Calculated properties

1. Ru2Al3 [I4/mmm], Hf on Al's site, the lowest of the inequivalent sites: r²SCAN Bader charge on Hf 1.62 e, atomic magnetic moment of hafnium 0 μB, defect relaxation volume 7.9 Å3, shortest Hf-Ru interatomic distance 2.70 angstrom, shortest Hf-Al interatomic distance 2.85 angstrom
2. tetragonal TiTaN₂ [I4₁/amd], tantalum-site germanium, alloy with ordered site occupancies: r²SCAN (remark: not checked against measurements) defect formation energy of dissolved Ge, chemical potentials fixed by bulk Ge and bulk Ta 3.97 eV
3. gaseous MgH(OMe), name: hydrido(methoxo)magnesium: G0W0@ωB97X-D3(BJ)//ωB97X-D3(BJ) (remark: not checked against measurements) binding energy of occupied level 2, counted from the highest, with levels of like energy grouped 10.7 eV, binding energy of occupied level 3, counted from the highest, with levels of like energy grouped 14.9 eV, binding energy of occupied level 4, counted from the highest, with levels of like energy grouped 14.9 eV, binding energy of occupied level 5, counted from the highest, with levels of like energy grouped 21.5 eV, binding energy of occupied level 6, counted from the highest, with levels of like energy grouped 29.5 eV
4. (011̄2) surface of α-AlF₃ at its pentacoordinate site, ligand transfer F* + SiCl3(CH3) → Cl* + SiFCl2(CH3), which hands Cl to a top Al atom (originally bonded to 5 F), surface unit cell of 1.92 nm²: rev-vdW-DF2//r2SCAN+rVV10 (remark: r2SCAN+rVV10 missed its lab check on barriers) forward activation barrier starting from the adsorbed reactant 0.34 eV, ΔETS (relative to the separated reactants) -0.35 eV, reverse barrier from the adsorbed products 0.15 eV
5. am-HfO₂ with a surface F concentration of 6.7 at./nm², Si atom (bonded to 4 Cl) of intact adsorbed SiCl4, 0.84 nm⁻² coverage: r2SCAN on r2SCAN+rVV10 geometries (remark: one small patch, and a learned potential made the glass; the surface is metastable, as it has a lower form; at best metastable, as a reacted form is lower) ground-state partial charge on Si from Bader analysis 2.90 e, net Bader charge of the core-ionized silicon atom, core-hole charge included 2.34 e, gain in QTAIM electron population of the adsorbate due to the core hole (exaggerates the charge transfer) 0.09
6. SiCl₂* dissociation into SiCl* and Cl* on Si-terminated Mo₃Si(110) with 11.8 preadsorbed O atoms per nm², 1.35 nm² surface supercell: harmonic transition-state theory on r2SCAN+rVV10//rev-vdW-DF2 (remark: the same calculation in rev-vdW-DF2 missed its lab check on clean surfaces' barriers; the layer has a lower arrangement that the search missed; the saddle has no imaginary mode on a rigid slab; the surface itself rearranges; the layer rearranges into a higher form than its reference, and a lower one may exist; any barrier to entering the layer is left out) common logarithm of the reaction probability per surface collision from the gas phase at 300 °C, layer blocking not included 0.0
7. otherwise unpassivated AlN(101̄0) surface, reaction GeH4(g) + NH2* → NH(GeH3)* + H2(g) (exchange with a surface group; the molecule's Ge atom gives one of its own H atoms to the leaving group, and takes the surface's) at a surface Al atom, H bonded to a neighbouring N, A = 1.23 nm² per cell: transition-state theory on rev-vdW-DF2//r2SCAN+rVV10 (remark: not checked against measurements; a lower path may exist; the reference surface relaxed to a lower form; the surface rearranged as it relaxed) log10 of the number of barrier crossings per second per free site from the gas at 1 Torr, 1100 °C -3.0, log10 of the number of barrier crossings per second per free site from the gas at 1 Torr, 1350 °C -1.6, log10 of the number of barrier crossings per second per free site from the gas at 1 Torr, 1600 °C -0.6, decadic logarithm of the kinetic constant in 1/s for an intermediate crossing the barrier at 1100 °C 3.4, decadic logarithm of the kinetic constant in 1/s for an intermediate crossing the barrier at 1350 °C 5.2, decadic logarithm of the kinetic constant in 1/s for an intermediate crossing the barrier at 1600 °C 6.5
8. F₂ on fluorinated r-TiO₂(110) with terminal and bridging F densities of 5.2 and 5.2 nm⁻², not dissociated, surface concentration 0.87E14 cm-2: r2SCAN+rVV10 (remark: the surface is metastable, as it has a lower form; at best metastable, as a reacted form is lower in r2SCAN+rVV10) Bader net charge on the adsorbed molecule or its fragments 0.00 e, shift in the local vacuum level above the surface upon adsorption -0.02 eV
9. non-crystalline In-Zn oxide of metal composition In:Zn = 1:3, Zn atom (bonded to 4 O; 3.23 Å from the defect) at an O vacancy holding one H (charge -1; as H on metal; the missing O was bonded to 1 In and 3 Zn; nearest metals Zn at 1.9 Å, Zn at 2.1 Å, Zn at 2.1 Å, In at 2.2 Å and Zn at 3.1 Å): r²SCAN (remark: not checked against measurements; a learned potential made the glass; it may ionize in a larger cell; metals trap two of the electrons, and in HSE06 such forms are almost never as stable as charge +1; without the cell's charged background, about 0.2 eV higher per unit of positive charge; with the core hole its sign may differ) Zn 1s BE shift (initial state only) vs. mean Zn BE of the defect-free film 0.53 eV, defect-induced initial-state shift in the Zn 1s binding energy of the same atom 0.10 eV
10. bare W(110), surface W atom (bonded to 10 W, and to I of the adsorbate; level with the adsorbate-free surface's top heavy atom; one of 10 alike) beside reacted SiI4 (split into Si (on W) and 4 × I (on W)), coverage 0.88 per nm²: PBEsol ΔSCF on r2SCAN+rVV10 geometries (remark: its lab check passed, but had no case like this; other products may be lower) W 4f7/2 BE (vs. EF, one-point calibration to experiment) 31.19 eV, tungsten 4f7/2 core-electron binding energy shift (ΔCEBE) from the same level in the substrate -0.20 eV
11. HfZrO₄ (hafnium zirconate) [Pc], lanthanum–aluminum defect pair (La_Zr–Al_Hf), polar orthorhombic phase, Hf and Zr in alternate (001) planes, charge -1, spin 1/2, about C1 symmetry, nucleus: Hf with 7 O at 2.02 to 2.35 Å, 3.65 Å from the atom with the most spin: HSE06 (remark: this charge is never the stable one; the isotropic part lacks core polarization) Hf-177 isotropic HFCC -5.56 MHz, axial part (A∥ − A_iso)/2 of the ¹⁷⁷Hf hyperfine tensor 1.15 MHz
12. hydroxylated α-Al₂O₃(0001) slab carrying 15.3 bridging OH groups per square nanometre, reaction O-H* + ZrI4 → O-ZrI3* + HI (first ligand exchange), 1.37 nm² surface cell: HSE06-D3(BJ)//r2SCAN+rVV10 calculated E_gap (thin slab, incl. surface states, before reaction) 5.65 eV, highest occupied level of the slab relative to the vacuum level before the reaction -6.32 eV, energy of the slab's lowest unoccupied state relative to the vacuum level before reaction -0.67 eV, calculated band gap Eg of the thin slab with surface states at the transition-state geometry 3.28 eV, calculated electronic gap of the thin slab model with its surface states following the reaction and release of any volatile product 3.86 eV, post-reaction HOMO level of the slab relative to E_vac (any gaseous by-product removed) -7.02 eV
13. O on the N site near the interface of SiO₂ on Si₃N₄, 2.4 Å from interface 2 in a-Si₃N₄, coordinated by 3 Si: HSE06 (remark: one site in one model) net spin magnetic moment in charge state +1 0.00 μB, shortest bond distance from the O atom, to a neighbouring Si, charge state +1 1.738 angstrom, IAO partial charge on O (charge state +1) -0.82 e
14. Ti5Si3 [P63/mcm], dissolved Fe, rich limits set by the pure elements or spontaneous vacancies, ignoring other compounds: PBEsol on r2SCAN geometries (remark: the same calculation in r2SCAN missed its lab check; this route is in doubt) Q (V_Ti mechanism, equilibrium, Ti-rich, from the most stable site) 6.15 eV, activation energy for Ti-vacancy-mediated diffusion at equilibrium under Si-rich conditions, referenced to the most stable site 4.33 eV
15. reaction of adsorbed Al(CH₃)₃Cl with adsorbed CoCl to form adsorbed Al(CH₃)₂Cl and Co(CH₃)Cl on Co(0001): harmonic transition-state theory on optB88-vdW//rev-vdW-DF2 (remark: the same calculation in rev-vdW-DF2 missed its lab check on barriers; a bond is so stretched that an adsorbate may be little more than its pieces; the barrier may be far too high, as the path may not begin at the reactant's lowest pose; only an estimate, as no saddle converged; a reactant or product has no intact minimum) log10(kf/s⁻¹) at 200 °C, per site at unit coverages 8.1, log10(kf/s⁻¹) at 300 °C, per site at unit coverages 9.0, log10(kf/s⁻¹) at 400 °C, per site at unit coverages 9.5
16. first intermediate in the aqueous cleavage of the Ti-O bond of Ti(OH)3-OSi(OH)3 (a cluster model of a silicate of Ti) by HF, 3 further explicit waters, etchant at 1 mol/L, a path on which the metal first binds the new group; at this point: with the bond whole and a new group other than water on the metal: ωB97M-V/SMD//B3LYP-D4 Wiberg index of the Ti–F bond just formed 0.66
17. non-crystalline In-Ga oxide of metal composition In:Ga = 3:1, O atom (neighbours Ga at 1.85 Å (which has 4 O), In at 2.14 Å (5 O), In at 2.18 Å (5 O); 2.61 Å from the defect) at an O vacancy (charge 0; the missing O was bonded to 3 In and 1 Ga; nearest metals In at 1.5 Å, In at 2.4 Å, Ga at 2.5 Å, In at 2.6 Å and In at 2.8 Å), spectrum broadened by 1 eV, photon energies calibrated using the experimental ZnO peak: r2SCAN with a full core hole (remark: not checked against measurements; a learned potential made the glass; it may ionize in a larger cell; includes a lasting rearrangement of the glass) O K-edge XANES peak height (absolute cross section, peak 1 of 3) 1.04 Mb, σ_peak (O K-edge, 2nd of 3 peaks) 0.81 Mb, peak absorption cross section σ_peak at the oxygen K edge (3rd peak out of 3) 0.45 Mb
18. θ-TaN(0001) capped by a complete NH layer in place of the next N plane, reaction N-H* + MoO2Cl2 → N-MoO2Cl* + HCl (first ligand exchange), surface cell area 0.89 nm²: rev-vdW-DF2//r2SCAN+rVV10 (remark: not checked against measurements; a structure isn't fully relaxed; its electronic state is in doubt) adsorption energy prior to reaction, negative for binding -0.68 eV, reaction energy ΔE, separated reactants → adsorbed products (before desorption) -1.26 eV, ΔE_des of the gaseous product 0.47 eV
19. subsurface interstitial F under the Si/Ti-terminated TiSi(210) surface, axes b < c < a, the most weakly bound atom of an adsorbed layer of 5.1 F atoms/nm² (5 per cell), with the others left on the surface, most stable site up to 2.15 Å deep: rev-vdW-DF2 maximal host-lattice displacement u_max produced jointly by all F atoms in the cell 0.77 angstrom, substrate deformation energy per supercell caused by all its F atoms 3.22 eV
20. B atom inserted into amorphous Ta₄N, relaxed from the largest voids, site-averaged: RPBE on r2SCAN geometries (remark: the same calculation in r2SCAN missed its lab check; a learned potential made the glass; single hops understate the barrier to diffusion) minimum migration energy for one hop 1.62 eV, solution energy at the saddle point of the lowest-barrier hop, relative to bulk B 0.45 eV
21. non-crystalline In-Ga oxide of metal composition In:Ga = 1:1, O atom (bonded to 1 In and 2 Ga; 3.52 Å from the defect) at an O vacancy with one H 3.4 Å away (charge -1; as H on metal; the missing O was bonded to 3 In and 1 Ga; the metals nearest to the vacant site are In at 1.5 Å, In at 2.0 Å, Ga at 2.2 Å, In at 3.3 Å and Ga at 3.6 Å): r²SCAN (remark: not checked against measurements; a learned potential made the glass; metals trap two of the electrons, and in HSE06 such forms are almost never as stable as charge +1; without the cell's charged background, about 0.2 eV higher per unit of positive charge; with the core hole its sign may differ) O 1s BE shift (initial state only) vs. mean O BE of the defect-free film -0.12 eV, defect-induced initial-state shift in the O 1s binding energy of the same atom 0.14 eV
22. AsH₃ on bare beta-Si₃N₄(0001), coverage 0.67 per nm², reacted: split into AsH (on N and Si), H (on Si) and H (on N), 2 As-H bonds opened: HSE06-D3//r2SCAN+rVV10 (remark: not checked against measurements; the surface is metastable, as it has a lower form; other products may be lower) reactive adsorption energy from the gas (negative if exothermic) -3.97 eV
23. Ru(DMPD)(EtCp)/O₂ thermal ALD process for Ru on Ru(101̄1), doses: 10 Pa for 2 s then 100 Pa for 10 s, with 5 s purges, dmpd: 2,4-dimethylpentadienyl: a mean-field microkinetic model on optB88-vdW//rev-vdW-DF2 (worse than guessing on published processes) (remark: this model missed its lab check; the model has no sink for the precursor's carbon, so any that stays limits growth; saturation is unsure, as dense layers rebuild the surface) T_min of the ALD window (scan range 50–400 °C) 200 °C
24. amorphous In-Ga-Zn oxide (In:Ga:Zn = 2:3:1), O atom (neighbours Ga at 1.83 Å (which has 4 O), Ga at 1.92 Å (4 O), In at 2.36 Å (6 O), Zn at 2.42 Å (5 O)), defect-free, quenched sample 7, 1 eV broadening, energy scale calibrated to ZnO's measured peak: LAK with a full core hole on r2SCAN geometries (remark: not checked against measurements; a learned potential made the glass) O K-edge XANES peak height (absolute cross section, peak 1 of 3) 1.21 Mb, σ_peak (O K-edge, 2nd of 3 peaks) 1.26 Mb, peak absorption cross section σ_peak at the oxygen K edge (3rd peak out of 3) 0.48 Mb
25. bare Ta(110) substrate, ordered monolayer of the amine C8H19N (R-NH2 → RNH2*, R = octyl), 5.21 molecules/nm², 2 per cell: BEEF-vdW on rev-vdW-DF2 geometries (remark: this kind of calculation missed its lab check; such changes were mostly too negative) work function shift relative to the uncoated surface -3.05 eV
26. an O vacancy with added F near the interface of amorphous Al2O3 on amorphous SiO2, 0.5 Å into the amorphous SiO2 from interface 1: TASK (remark: one site in one model; shallow levels aren't counted; includes a wider rearrangement of the stack) stable charge state at the a-Al₂O₃ VBM 1 e, stable charge state at the CBM of amorphous Al₂O₃ -1 e
27. α-cristobalite SiO₂(101) surface with 4.9 single silanol groups per nm², band of the Si-O stretch of OH bonded to Si (2 modes per cell) at the reacting site after the step O-MoCl4* + H2O → O-MoCl3(OH)* + HCl (earlier: MoCl5 binds at O-H and loses Cl as HCl), 1.6 nm² supercell: rev-vdW-DF2 (remark: not checked against measurements; the product may have lower forms) absolute IR intensity A per cell (E-field perpendicular to the surface) 35 km/mol
28. unterminated amorphous InGaZnO₄, reaction Si2Cl6 → SiCl3* + SiCl3* (dissociative adsorption; SiCl3 = trichlorosilyl), 1.16 nm² surface cell: rev-vdW-DF2//r2SCAN+rVV10 (remark: not checked against measurements; one patch of a glass that a learned potential made) adsorption energy prior to reaction (negative values indicate binding) -1.64 eV, energy of reaction from isolated reactants to product -2.51 eV, E_product − E_separated reactants at the lowest-energy site found -2.87 eV
29. oxidation of the Ge-Si bond in the SiGe cluster model Ge(OH)F₂-SiH₃ by aqueous peracetic acid, multistep oxidation in 1 M etchant with 3 extra explicit solvent waters: ωB97M-V/SMD//B3LYP-D4 (remark: this method missed its lab check; the change with temperature is unreliable; B3LYP-D4 and ωB97M-V disagree, so the saddle may be misplaced; ωB97M-V's barriers for Ge and SiGe are far above those from measured etch rates) Gibbs free energy barrier at 80 °C (largest rise from the reactants or any preceding minimum, including off-path minima) 68.6 kJ mol⁻¹, log10 of the pseudo-first-order Eyring rate constant per bond in s⁻¹ at 80 °C and 1 mol/L etchant 2.7
30. perovskite BaZrO3 with 6 Hf for Zr in 8 formula units, one quasi-random cell, stress-free, space group P4/mmm, pseudocubic axes a ≤ b ≤ c: PBEsol on r2SCAN+rVV10 geometries (remark: not checked against measurements) mean Born dynamical charge of zirconium in the a direction 5.96 e, site-averaged b-axis Born effective charge of zirconium 5.96 e, mean cc component of the Born effective charge tensor of Zr 6.15 e, mean Born dynamical charge of oxygen in the a direction -2.89 e, site-averaged b-axis Born effective charge of oxygen -2.89 e, mean cc component of the Born effective charge tensor of O -2.90 e
31. NH₂ adsorbed on Ir(211) precovered with 1.6 hfac per nm², 1.82 nm² cell, hfac: hexafluoroacetylacetonate: optB88-vdW//rev-vdW-DF2 (remark: the same calculation in rev-vdW-DF2 missed its lab check on clean surfaces) formation energy relative to NH₃(g) and H₂(g) -1.38 eV
32. the reaction SiH3Cl* → SiH3* + Cl* on Ru/Si-terminated CsCl-type RuSi(110) precovered with 16.5 Ru per nm², 0.97 nm² cell: optB88-vdW//rev-vdW-DF2 (remark: the same calculation in rev-vdW-DF2 missed its lab check on clean surfaces' barriers; the surface itself rearranges; the program warned about an electronic state; only an estimate, as no saddle converged; a reactant or product has no intact minimum) reverse barrier height, Eb,rev, from products at infinite separation on the surface 2.94 eV, ETS relative to the gas-phase reactant -0.26 eV